First-principles data

DD-RSH-CAM run on monoclinic C4H7N3Te2 [P21/c, no. 14] (remark: doubtful: the cells may differ in a second way, such as a distortion that only some of them made, so their differences needn't come from the stated change) finished: calculated band gap = 2.22 eV
DFT-LDA run on tetragonal FeMnAl2 [P4/mmm, no. 123] finished: density of states within about 0.2 eV of the Fermi level = 0.862 states/eV per atom, mean Fermi velocity = 2.629 10⁵ m/s, spin polarisation near the Fermi level = -49.24 %, largest spin moment on one atom = 2.012 μB
PET-OMAD-S (machine-learned potential) run on hexagonal In5C3N [P63mc, no. 186], -1.5% (10-10) biaxial strain finished: energy relative to the unstrained cell = 4.345 meV/atom, mean in-plane stress, positive in tension = -2.814 GPa
r2SCAN meta-GGA run on beta-Sn [I41/amd] finished: density = 7.146 g/cm³, mean distance to the nearest neighbour = 3.038 Å, lattice constant a = 5.859 Å, lattice constant c = 3.214 Å, shortest distance from Sn to another atom = 3.038 Å [measured: density = 7298 kg/m³ (white, 293 K), a = 5.831 Å (β tetragonal)]
DFT-LDA run on monoclinic MgTl2SiTeSe3 [Cm, no. 8] finished: mean electron effective mass = 0.27 electron masses
GW (G0W0@r2SCAN) run on orthorhombic Cs2PbTe2 [Ibam, no. 72], +1.2% (001) biaxial strain finished: calculated smallest direct gap = 2.612 eV
HSE06 hybrid DFT run on C15b MgLuNi4 (remark: doubtful: it includes the strain energy of another functional's geometry) finished: formation energy = -0.34 eV per atom
MACE-MPA-0 (machine-learned potential) run on tetragonal FeAg12In3 [P4/mmm, no. 123] finished: formation energy = 0.05 eV per atom
r2SCAN meta-GGA run on W5Cu [P4/mmm] finished: density = 17.87 g/cm³, mean distance to the nearest neighbour = 2.690 Å, lattice constant a = 3.205 Å, lattice constant c = 8.892 Å, mean distance from the W site to its 14 nearest neighbours = 2.897 Å
DFT (PBEsol) run on orthorhombic TiGe2SiO8 [Cmmm, no. 65] finished: hole mass (harmonic mean over directions) = 1.536 m_e
DFT (PBEsol) run on HfRhP [Pnma] (remark: without LO-TO splitting) finished: highest zone-center phonon frequency = 382 cm⁻¹
r2SCAN-L run on orthorhombic TiGa2 [Cmmm, no. 65], under uniaxial strain of -2.4% in the [010] direction finished: density of states within about 0.2 eV of the Fermi level = 0.375 states/eV per atom